Within r2SCAN+U, Cu2CrO4 in #141 is found to have an electrons per atom (filled shells, Cu 3d) of 9.2, a band centre from the valence band top (filled shells, Cu 3d) of -4.61 eV, an electrons per atom (filled shells, Cr 3d) of 4.0, a band centre from the valence band top (filled shells, Cr 3d) of -4.28 eV, an electrons per atom (filled shells, O 2p) of 5.0 and a band centre from the valence band top (filled shells, O 2p) of -4.65 eV. Within r2SCAN+rVV10, C19H13Cl2NO2S in #2 is found to have an electrons per atom (filled shells, C 2p) of 2.7, a band centre from the valence band top (filled shells, C 2p) of -5.05 eV, an electrons per atom (filled shells, H 1s) of 0.7, a band centre from the valence band top (filled shells, H 1s) of -5.73 eV, an electrons per atom (filled shells, O 2p) of 4.6 and a band centre from the valence band top (filled shells, O 2p) of -4.12 eV. Mg3RhPd in #63 was studied in r2SCAN, where its electrons per atom (filled shells, Rh 4d) equals 9.0, its band centre from the Fermi level (filled shells, Rh 4d) equals -2.05 eV, its electrons per atom (filled shells, Pd 4d) equals 9.6 and its band centre from the Fermi level (filled shells, Pd 4d) equals -3.35 eV. Within r2SCAN+rVV10, Fr2KSbI6 in #225 is found to have an electrons per atom (filled shells, K 3p) of 6.0, a band centre from the valence band top (filled shells, K 3p) of -13.05 eV, an electrons per atom (filled shells, Sb 5s) of 2.0, a band centre from the valence band top (filled shells, Sb 5s) of -7.81 eV, an electrons per atom (filled shells, Sb 5p) of 2.4 and an electrons per atom (filled shells, I 5p) of 5.5. Within r2SCAN, TaO(AsO4) in P4/n is found to have an electrons per atom (filled shells, Ta 5d) of 2.3, a band centre from the valence band top (filled shells, Ta 5d) of -3.49 eV, an electrons per atom (filled shells, As 4s) of 0.5, a band centre from the valence band top (filled shells, As 4s) of -8.96 eV, an electrons per atom (filled shells, As 4p) of 1.1 and a band centre from the valence band top (filled shells, As 4p) of -5.17 eV. Within r2SCAN+rVV10, Ba3Ge2P4 in #15 is found to have an electrons per atom (filled shells, Ba 5p) of 6.0, a band centre from the valence band top (filled shells, Ba 5p) of -12.98 eV, an electrons per atom (filled shells, Ge 4s) of 1.3, a band centre from the valence band top (filled shells, Ge 4s) of -8.99 eV, an electrons per atom (filled shells, Ge 4p) of 2.5 and an electrons per atom (filled shells, P 3p) of 4.4. Pd5Pt2Cu4 in #12 was studied in r2SCAN, where its electrons per atom (filled shells, Pd 4d) equals 9.4, its band centre from the Fermi level (filled shells, Pd 4d) equals -2.66 eV, its electrons per atom (filled shells, Pt 5d) equals 9.1, its band centre from the Fermi level (filled shells, Pt 5d) equals -2.94 eV, its electrons per atom (filled shells, Cu 3d) equals 9.8 and its band centre from the Fermi level (filled shells, Cu 3d) equals -2.15 eV. Ti3BBi in #194 was studied in r2SCAN, where its electrons per atom (filled shells, Bi 6p) equals 3.8 and its band centre from the Fermi level (filled shells, Bi 6p) equals -3.99 eV.